DFT results

Crystal & Space group & Functional & Remark & Ratio of bulk to shear moduli (K/G) & Longitudinal sound velocity [km s⁻¹] & Transverse sound velocity [km s⁻¹] & Mean acoustic wave velocity [km s⁻¹] & Characteristic Debye temperature Θ [K] & Minimum lattice thermal conductivity [W/m·K] \\
\hline
zinc thioaluminate & I-4, #82 & r²SCAN & - & 1.64 & 5.77 & 3.35 & 3.72 & 402 & 0.92 \\
Sr3MgSn3 & C2/m & r²SCAN & metallic, and in good metals electrons carry most of the heat & 1.39 & 3.93 & 2.38 & 2.63 & 245 & 0.47 \\
Mg4In5Ga & P-1 & r²SCAN & metallic, and in good metals electrons carry most of the heat & 3.01 & 3.55 & 1.70 & 1.92 & 202 & 0.48 \\
zirconium zinc arsenide Zr6Zn23As & Fm-3m, #225 & r²SCAN & metallic, and in good metals electrons carry most of the heat & 2.02 & 5.00 & 2.73 & 3.05 & 364 & 0.94 \\